First-principles data

Al5NiMg [P4/mmm]; DFT-r2SCAN; first-neighbor distance r(Ni–Al): 2.45 Å; shortest Al–Al distance: 2.67 Å; first-neighbor distance r(Mg–Al): 2.87 Å
Ga4Co3Zr2 [Fmmm]; DFT-r2SCAN; first-neighbor distance r(Co–Ga): 2.44 Å; first-neighbor distance r(Zr–Co): 2.92 Å
Pb3(AsO4)2 [R-3m]; DFT-r2SCAN; first-neighbor distance r(As–O): 1.68 Å; first-neighbor distance r(Pb–O): 2.34 Å
Nb2Sm5O12 [C2/m]; DFT-r2SCAN; first-neighbor distance r(Nb–O): 1.95 Å; first-neighbor distance r(Sm–O): 2.34 Å